Calculated properties

| Crystal | Symmetry | Case | Functional | Result |
|---|---|---|---|---|
| triclinic Ti₅Cu₂Al₃ | P1̄ | Ti_Al⁰ (next to 3 Al, 1 Cu and 8 Ti), simulation box of 30 atoms | BEEF-vdW | DOS near E_F (about ±0.4 eV) 1.012 states/eV per atom |
| tetragonal PtRu₃Al₄ | P4/mmm | - | MVS | DOS near E_F (about ±0.4 eV) 0.548 states/eV per atom |
| hexagonal SrMg₆Au₄ | P6̄m2 | Mg_Au⁰ (9-fold site), simulation box of 33 atoms | PBEsol | DOS near E_F (about ±0.4 eV) 0.448 states/eV per atom |
| tetragonal Ti₂PdZn | I4/mmm | - | PBEsol | DOS near E_F (about ±0.4 eV) 1.097 states/eV per atom |
| Ta2W2S7Te | P1 | Nb substituting for Ta (4-fold site), 1 in 4 | LDA | DOS near E_F (about ±0.4 eV) 0.478 states/eV per atom |
| YNi4Si | Cmmm | - | LDA | DOS near E_F (about ±0.4 eV) 0.639 states/eV per atom |
| Au9CuIn2 | P4/mmm | neutral Au interstitial, 24-atom cell | LDA | DOS near E_F (about ±0.4 eV) 0.303 states/eV per atom |
| rhombohedral Ca₃Pt₂Ni₇ | R3̄m | V_Ca⁰ (16-fold site), simulation box of 36 atoms | HSE06 | DOS near E_F (about ±0.4 eV) 0.234 states/eV per atom; spin polarization ratio near the Fermi energy -6.75 %; maximum site-projected spin moment 0.986 μB |
| orthorhombic BaCu₂P₄ | Fddd | - | PBEsol | DOS near E_F (about ±0.4 eV) 0.181 states/eV per atom |
| monoclinic Rh₂In₉ | P2₁/c | Co_Rh, 1/8 substitution | SOGGA | DOS near E_F (about ±0.4 eV) 0.356 states/eV per atom |
| orthorhombic Ti₃AlC | Cmcm | - | MS-PBEl | DOS near E_F (about ±0.4 eV) 0.634 states/eV per atom |
| tetragonal HfPd₉Zn₂ | P4/mmm | Pt_Pd (site 2 of 4), 1/36 substitution | HSE06 | DOS near E_F (about ±0.4 eV) 0.596 states/eV per atom |
| Zr6RhSn | Pm-3 | neutral Zr-on-Sn antisite, 32-atom cell | LDA | DOS near E_F (about ±0.4 eV) 1.212 states/eV per atom |
| rhombohedral Pd₆Te₅S | R32 | - | PBEsol | DOS near E_F (about ±0.4 eV) 0.523 states/eV per atom; E_mix (ref. PdTe and PdS, both P63/mmc) 26.23 meV per atom |
| cubic Ta₃Co | Pm3̄n | Ni_Co, 1/8 substitution | PBEsol+SOC | DOS near E_F (about ±0.4 eV) 0.808 states/eV per atom |
| Heusler TiCu₂Al | - | Pt_Cu, 1/16 substitution | r²SCAN-L | DOS near E_F (about ±0.4 eV) 0.431 states/eV per atom |
| TaMo3Se8 | Pm | - | rVV10 | DOS near E_F (about ±0.4 eV) 0.361 states/eV per atom |
| cubic EuPt₄In | F4̄3m | La_Eu, 1/4 substitution | r²SCAN | DOS near E_F (about ±0.4 eV) 1.118 states/eV per atom; spin polarization ratio near the Fermi energy 67.96 %; net spin magnetic moment per cell 20.04 μB; maximum site-projected spin moment 6.725 μB |
| Y3ScPt12 | P4/mmm | Zr substituting for Y (site 2 of 2), 1 in 6 | vdW-DF2 | DOS near E_F (about ±0.4 eV) 0.605 states/eV per atom |
| monoclinic SrPtIn₂ | P2₁/m | - | r²SCAN | DOS near E_F (about ±0.4 eV) 0.395 states/eV per atom |
| rhombohedral Ti₇TaC₄ | R3m | V_Ti⁰ (site 3 of 3), simulation box of 24 atoms | HSEsol | DOS near E_F (about ±0.4 eV) 0.376 states/eV per atom |
| trigonal Ca₂LaSe₃ | P3̄m1 | P_Se (next to 3 Ca and 3 La), 1/12 substitution | PBEsol | DOS near E_F (about ±0.4 eV) 0.256 states/eV per atom |
| antiperovskite PdCu₃N | - | Pb_Pd, 1/8 substitution | r²SCAN+SOC | DOS near E_F (about ±0.4 eV) 0.191 states/eV per atom |
| MAX-phase Zr₂InN | - | - | SCAN+rVV10 | DOS near E_F (about ±0.4 eV) 0.389 states/eV per atom |